DFT results

The (100) surface plane of GaPb2Sn2 (space group P2/c) (film thickness 12.2 Å) was studied in DFT (PBEsol), where its average nearest-neighbour interatomic distance equals 2.862 Å, its separation of the film's two opposite outermost atomic planes equals 9.188 Å and its minimum interatomic distance equals 2.797 Å.
Within HSE06@PBE, α-Ga2O3 (space group R-3c) is found to have a calculated energy band gap of 4.4 eV. In the lab, it shows a band gap of 5.1 eV (α, corundum).
GeSi5N8 (space group Pm) was studied in DFT (PBEsol), where its electron effective mass equals 0.47 m₀.
The (010) surface plane of Ta2O5 (space group Cmmm) (film thickness 19.7 Å) was studied in PET-MAD-S 1.6 (machine-learned potential), where its surface formation energy equals 0.8 J m-2.
A neutral C vacancy (V_C) (next to 2 Si) in PbSi3C4 (space group Pmm2) (simulation box of 32 atoms) was studied in DFT (PBEsol), where its maximum host-atom displacement Δr_max equals 0.251 Å.
Within DFT (r2SCAN), the (110) surface plane of L10 NiCu (film thickness 3.5 Å) is found to have an electron work function of 4.9 eV.
Within r²SCAN+rVV10, a 2D sheet of BN (space group P-6m2) (1-layer) is found to have an electron affinity χ of 0.9 eV. As measured, BN (cubic, F-43m) has an electron affinity of -0.3 eV.
The (111) surface plane of Ir2P (space group Fm-3m) (film thickness 16.1 Å) was studied in DFT-LDA (remark: doubtful), where its density of states within about 0.2 eV of the Fermi energy equals 0.367 states/eV per atom.
Neutral Bi on the Te site (Bi_Te) (site 2 of 7) in GeBi3SbTe7 (space group P3m1) (simulation box of 36 atoms) was studied in DFT (PBEsol) (remark: doubtful), where its net spin magnetization integrated over the cell equals 0.003 μ_B and its maximum spin magnetic moment on a single atom equals 0.000 μ_B.
Li4WO4 (space group I4/m) was studied in DFT (PBEsol), where its mean atomic volume equals 10 A^3/atom.
Within DFT (PBEsol), C incorporated on the N sublattice (C_N) in AlN (space group Fm-3m) (C doping level: 3.7%) is found to have a unit-cell parameter a of 4.053 Å, an average of the 6 shortest interatomic distances from the doping site of 2.027 Å and a change in average atomic volume of 0.641 %.
The (110) surface plane of Ba3Sr (space group Fm-3m) (film thickness 3.4 Å) was studied in rSCAN (remark: doubtful), where its density of states within about 0.2 eV of the Fermi energy equals 2.123 states/eV per atom.
The (010) surface plane of Li2ScBiS4 (space group C2/m) (film thickness 9.5 Å) was studied in SCAN, where its ionisation energy equals 5.3 eV.
The (11-20) surface plane of ScTaC2 (space group R-3m) (film thickness 4.8 Å) was studied in PET-MAD-S 1.6 (machine-learned potential), where its surface formation energy equals 3.6 J m-2.
Within DFT (r2SCAN), In6AlGaN8 (space group Cm) is found to have a m_h* (harmonic average over directions) of 0.236 m₀ and a mixing energy relative to In3GaN4 and In3AlN4 in the Cm structure of 0.557 meV atom⁻¹.
Within optB88-vdW, As incorporated on the Si sublattice (As_Si) (next to 6 Li, 1 Si and 3 Zn) in Li2ZnSi3 (space group Cm) (substitution level 1/12) is found to have a density of states within about 0.4 eV of the Fermi energy of 0.194 states/eV per atom.